Calculated properties

The band of the antisymmetric C-H stretch of CH3 bonded to Si (6 modes per cell) at the reacting site before the step O-SiMe3* + GaMe3 → O-GaMe2* + SiMe4 (earlier: SiMe3(NMe2) binds at O-H and loses NMe2 as HNMe2) on Q³ α-cristobalite SiO2(101) surface (4.9 SiOH nm⁻²) (1.6 nm² cell) was studied in r2SCAN+rVV10, where its mean internuclear distance r of the bonds taking part in the stretch equals 1.095 Å and its Cartesian force constant of the bonded pair projected onto the bond axis equals 30.0 eV/Å².